Computed values

triclinic Li₂Cu₃ (space group P-1, No. 2) / Meep, on r2SCAN / ER of the wire-grid polarizer (WGP) at 193 nm 1.8 dB / transmittance of the wire-grid polariser at a wavelength of 193 nm 15 %
NbVO5 (space group P4/n) / r2SCAN+U+rVV10 / BTE-calculated LTC along the a axis at 300 K using r2SCAN+U 6.36 W m-1 K-1 / b-axis κ_L at 300 K from the phonon BTE with r2SCAN+U 6.36 W m-1 K-1 / κ_L along c at 300 K (r2SCAN+U, phonon BTE) 3.98 W m-1 K-1 / four-phonon contribution to the total scattering rate of heat-carrying phonons at 300 K (BTE, r2SCAN+U) 8.3 % / Λ_50 (r2SCAN+U phonon BTE, 300 K) 23.4 nm / orientation-averaged κ_ph at 300 K with all elements monoisotopic (Boltzmann transport, r2SCAN with a Hubbard U correction) 5.58 W m-1 K-1
LiCaBi (space group Pnma) / hybrid DFT (HSE06) / magnetic moment 0.0 Bohr magnetons per atom
triclinic SrFeN₂ (space group P-1, No. 2) / Boltzmann equation in the hybrid HSE06 (remark: without scattering by spins) / lattice thermal conductivity anisotropy ratio κ_max/κ_min at 300 K (BTE, HSE06) 1.46 / min. principal κ_L (300 K, BTE, HSE06) 2.19 W m-1 K-1 / orientation-averaged phonon thermal conductivity at 300 K calculated with the HSE06 hybrid functional 2.71 W m-1 K-1
rhombohedral Hf₄C₃O (space group R-3m, No. 166) / r2SCAN, with independent particles / imaginary refractive index k of the film at 365 nm 1.42 / refractive index n of the film at 365 nm 3.03
monoclinic Ga₂Si₂O₇ (space group P2₁/c, No. 14) / r2SCAN+rVV10 / largest longitudinal-mode acousto-optic figure of merit 0.96 10⁻¹⁵ s³/kg / maximum Brillouin figure of merit n⁷p²/(ρv) 62.1 10⁻⁹ m² s/kg / pressure coefficient of the mean refractive index 1.50 10⁻³ per GPa / largest stress-optical coefficient 4.30 per TPa
tetragonal terbium disulfide (space group P4/nmm, No. 129) / r2SCAN+rVV10 / B_0 102 GPa
tetragonal Y₅Sb₄S (space group I4/m, No. 87), (001) surface plane / r2SCAN+rVV10 / specific surface energy 0.7 J/m²